Calculated properties

## CrP3O9 (P-6c2, #188)
r²SCAN+U results
electron density of states mass: 20 m_e
effective density of conduction states at 300 K: 2.3e+21 per cm³
distance to the next conduction band of its spin: 0.00 eV
hole mass: 16 m_e
hole density of states mass: 20 m_e
effective density of valence states at 300 K: 2.3e+21 per cm³

## SrTeSe2 (Pmn21, #31)
r²SCAN+rVV10 results
electron density of states mass: 0.68 m_e
effective density of conduction states at 300 K: 1.4e+19 per cm³
distance to the next conduction band: 0.05 eV
hole mass: 0.61 m_e
hole density of states mass: 1.9 m_e
effective density of valence states at 300 K: 6.8e+19 per cm³

## Na3SrEu2BiSb2 (Amm2, #38)
r²SCAN+rVV10 results
electron density of states mass: 0.49 m_e
effective density of conduction states at 300 K: 8.5e+18 per cm³
distance to the next conduction band of its spin: 0.42 eV
hole mass: 2.4 m_e
hole density of states mass: 3.0 m_e
effective density of valence states at 300 K: 1.3e+20 per cm³

## triclinic NaTiSi2O6
r²SCAN+U results
electron density of states mass: 13 m_e
effective density of conduction states at 300 K: 1.1e+21 per cm³
distance to the next conduction band of its spin: 0.06 eV
hole mass: 48 m_e
hole density of states mass: 18 m_e
effective density of valence states at 300 K: 1.9e+21 per cm³

## ordered Sr0.5Ca0.5PbBr4 (P2/m, #10)
r²SCAN+rVV10 results
electron density of states mass: 1.3 m_e
effective density of conduction states at 300 K: 3.8e+19 per cm³
distance to the next conduction band: 0.43 eV
hole mass: 1.4 m_e
hole density of states mass: 2.4 m_e
effective density of valence states at 300 K: 9.6e+19 per cm³

## C21H28Cl6O3 (P1, #1)
r²SCAN+rVV10 results
electron density of states mass: 7.1 m_e
effective density of conduction states at 300 K: 4.7e+20 per cm³
distance to the next conduction band: 0.28 eV
hole mass: 27 m_e
hole density of states mass: 12 m_e
effective density of valence states at 300 K: 1e+21 per cm³

## Sr2ScRhO5 (Cmc21, #36)
DFT-r2SCAN results
electron density of states mass: 4.4 m_e
effective density of conduction states at 300 K: 2.3e+20 per cm³
distance to the next conduction band: 0.12 eV
hole mass: 5.4 m_e
hole density of states mass: 11 m_e
effective density of valence states at 300 K: 8.7e+20 per cm³

## theta-Al2O3
DFT-r2SCAN results
electron density of states mass: 0.40 m_e
effective density of conduction states at 300 K: 6.3e+18 per cm³
distance to the next conduction band: 2.56 eV
hole mass: 3.2 m_e
hole density of states mass: 4.2 m_e
effective density of valence states at 300 K: 2.1e+20 per cm³

## PbMg(SO4)2 (C2/m, #12)
DFT-r2SCAN results
electron density of states mass: 2.3 m_e
effective density of conduction states at 300 K: 8.8e+19 per cm³
distance to the next conduction band: 0.68 eV
hole mass: 3.0 m_e
hole density of states mass: 7.2 m_e
effective density of valence states at 300 K: 4.8e+20 per cm³

## CaSnGe2O6 (C2/c, #15)
DFT-r2SCAN results
electron density of states mass: 1.9 m_e
effective density of conduction states at 300 K: 6.6e+19 per cm³
distance to the next conduction band: 0.55 eV
hole mass: 1.3 m_e
hole density of states mass: 1.3 m_e
effective density of valence states at 300 K: 3.8e+19 per cm³

## NOClF4 (I4cm, #108)
r²SCAN+rVV10 results
electron density of states mass: 4.9 m_e
effective density of conduction states at 300 K: 2.8e+20 per cm³
distance to the next conduction band: 0.00 eV
hole mass: 9.6 m_e
hole density of states mass: 16 m_e
effective density of valence states at 300 K: 1.6e+21 per cm³

## CsSr2Cr2F11 (I4/mmm)
r²SCAN+U results
electron density of states mass: 4.3 m_e
effective density of conduction states at 300 K: 2.2e+20 per cm³
distance to the next conduction band of its spin: 0.19 eV
hole density of states mass: 28 m_e
effective density of valence states at 300 K: 3.7e+21 per cm³
distance to the next valence band of its spin: 0.00 eV

## RbCdInCl6 (P312)
r²SCAN+rVV10 results
electron density of states mass: 0.66 m_e
effective density of conduction states at 300 K: 1.3e+19 per cm³
distance to the next conduction band: 1.13 eV
hole mass: 9.3 m_e
hole density of states mass: 21 m_e
effective density of valence states at 300 K: 2.4e+21 per cm³

## C3H6N2O4 (P21/c)
r²SCAN+rVV10 results
electron density of states mass: 12 m_e
effective density of conduction states at 300 K: 1e+21 per cm³
distance to the next conduction band: 0.00 eV
hole mass: 22 m_e
hole density of states mass: 18 m_e
effective density of valence states at 300 K: 1.9e+21 per cm³

## Lu(SeO3)Cl (Pnma, #62)
DFT-r2SCAN results
electron density of states mass: 11 m_e
effective density of conduction states at 300 K: 9.3e+20 per cm³
distance to the next conduction band: 0.00 eV
hole mass: 3.3 m_e
hole density of states mass: 6.8 m_e
effective density of valence states at 300 K: 4.5e+20 per cm³

## ZnMnCr2O6 (R3)
r²SCAN+U results
electron density of states mass: 5.1 m_e
effective density of conduction states at 300 K: 2.9e+20 per cm³
distance to the next conduction band of its spin: 0.27 eV
distance to the conduction bottom of the other spin: 0.89 eV
hole mass: 8.9 m_e
hole density of states mass: 16 m_e

## PbY2O4 (Fd-3m, #227)
DFT-r2SCAN results
electron density of states mass: 6.7 m_e
effective density of conduction states at 300 K: 4.4e+20 per cm³
distance to the next conduction band: 0.00 eV
hole mass: 2.2 m_e
hole density of states mass: 12 m_e
effective density of valence states at 300 K: 1e+21 per cm³

## Li2BeH4 (I-42m, #121)
DFT-r2SCAN results
electron density of states mass: 0.84 m_e
effective density of conduction states at 300 K: 1.9e+19 per cm³
distance to the next conduction band: 0.72 eV
hole mass: 1.1 m_e
hole density of states mass: 1.1 m_e
effective density of valence states at 300 K: 3e+19 per cm³

## FeSb3(PO4)6 (R3, #146)
r²SCAN+U results
electron density of states mass: 20 m_e
effective density of conduction states at 300 K: 2.3e+21 per cm³
distance to the next conduction band of its spin: 0.01 eV
distance to the conduction bottom of the other spin: 0.21 eV
hole mass: 23 m_e
hole density of states mass: 11 m_e

## Ca3Cu2O5 (Immm, #71)
DFT-r2SCAN results
electron density of states mass: 7.8 m_e
effective density of conduction states at 300 K: 5.4e+20 per cm³
distance to the next conduction band of its spin: 0.87 eV
hole mass: 1.1 m_e
hole density of states mass: 5.8 m_e
effective density of valence states at 300 K: 3.5e+20 per cm³

## Tl3SrNi2F9 (P-3m1, #164)
r²SCAN+U results
electron density of states mass: 1.2 m_e
effective density of conduction states at 300 K: 3.5e+19 per cm³
distance to the next conduction band of its spin: 0.61 eV
hole mass: 4.6 m_e
hole density of states mass: 11 m_e
effective density of valence states at 300 K: 9.1e+20 per cm³

## RbLiPbF6 (P-31c, #163)
DFT-r2SCAN results
electron density of states mass: 1.2 m_e
effective density of conduction states at 300 K: 3.5e+19 per cm³
distance to the next conduction band: 0.07 eV
hole mass: 27 m_e
hole density of states mass: 34 m_e
effective density of valence states at 300 K: 4.9e+21 per cm³

## Fe9Ga7O24 (P1, #1)
r²SCAN+U results
electron density of states mass: 8.2 m_e
effective density of conduction states at 300 K: 5.9e+20 per cm³
distance to the next conduction band of its spin: 0.05 eV
hole mass: 5.0 m_e
hole density of states mass: 4.8 m_e
effective density of valence states at 300 K: 2.6e+20 per cm³

## TlCuF3 (I4/mcm, #140)
DFT-r2SCAN results
electron density of states mass: 7.4 m_e
effective density of conduction states at 300 K: 5.1e+20 per cm³
distance to the next conduction band of its spin: 0.00 eV
hole mass: 6.8 m_e
hole density of states mass: 12 m_e
effective density of valence states at 300 K: 1.1e+21 per cm³